DFT results

Compound  Case  Method  Shortest bond from adsorbate O to surface Cu [Å]
OH adsorbed on Cu(100), with half a layer of Cl in fourfold hollows (c(2×2))  coverage 0.99 per nm², intact  rev-vdW-DF2  2.07